Calculated properties

compound & system & method & remark & C_Q(¹¹⁵In) [MHz] \\
\hline
a-InGaZnO4 (low density, 5.24 g/cc) & In atom (bonded to 5 O at 2.02 to 2.19 Å), quenched sample no. 8, free of defects & LAK on r²SCAN geometries & such values missed their lab check, which had only other elements; a learned potential made the glass & -229 \\